Simulation summary

Crystal & Space group & System & Functional & Ionization potential (IP) [eV] \\
\hline
InAlN2 & Pna21 & (100) surface & DFT-r2SCAN & 5.38 \\
rhombohedral HfNiF6(01-12) slab & R-3, rhombohedral & - & r2SCAN+U & 9.33 \\
SnGe2O6 & P42/mnm & (101) surface & r2SCAN+rVV10 & 8.22 \\
rhombohedral PdCa4O6(11-20) slab & R-3c, rhombohedral & - & DFT-r2SCAN & 4.29 \\
orthorhombic AlBi3O6(110) slab & Cmc21, orthorhombic & - & DFT-r2SCAN & 5.55 \\
LuScN2 & R-3m & (10-14) surface & DFT-r2SCAN & 3.42 \\
rhombohedral BiNaS2(10-14) slab & R-3m, rhombohedral & - & r2SCAN+rVV10 & 5.02 \\
orthorhombic SnCa3F2(110) slab & Pnma, orthorhombic & - & DFT-r2SCAN & 2.80 \\
orthorhombic Ag2CaGeSe4(001) slab & I222, orthorhombic & - & r2SCAN+rVV10 & 5.46 \\
cubic pyrochlore Y2Ge2O7(211) slab & - & - & DFT-r2SCAN & 6.10 \\
TaRuSb & F-43m & (110) surface & DFT-r2SCAN & 4.33 \\
orthorhombic ZrBa3F10(221) slab & Cmcm, orthorhombic & - & DFT-r2SCAN & 8.23 \\